clean W(110), reaction Hf(NMe2)4 → Hf(NMe2)3* + NMe2* (Hf(NMe2)4 = tetrakis(dimethylamido)hafnium) at a full inhibitor layer of pyrrole (bound by pyrrole → C4H4N* + ½ H2; 4.7 per nm²), less one molecule per cell,, cell footprint 1.48 nm², gas pressure set to 10 Pa | transition-state theory on r²SCAN+rVV10 (remark: not checked against measurements; with estimated vibrations) | log10 of the prefactor of the reaction from the adsorbed state in s⁻¹ (250 °C): 8.2 | log10 of the rate constant of the reaction from the adsorbed state in s⁻¹ (250 °C): -6.7